[DD-r2SCAN] baddeleyite-type hafnia, Co substituting for Hf (Co_Hf), total magnetic moment 5 μB for q = 0 and 4 μB for q = -1 (remark: the same atoms are lower as another defect; the host also self-traps holes; from an extrapolated curve; such barriers missed their lab check, and real ones can be far lower): classical h⁺ capture barrier (CCD curve crossing, q_initial = -1) = 0.00 eV, Marcus barrier for hole capture in charge state -1 = 0.00 eV